First-principles data

PBEsol predicts that Hf2CSb (P63/mmc) has an elastic stiffness coefficient c33 of 269.8 GPa, an elastic stiffness coefficient c44 of 118.0 GPa, a Poisson's ratio ν_H in the Hill approximation of 0.302, a longitudinal sound speed in the polycrystalline material of 4.544 km/s, a transverse elastic wave velocity in the polycrystal of 2.422 km/s and a Debye temperature from elastic constants of 313.8 K.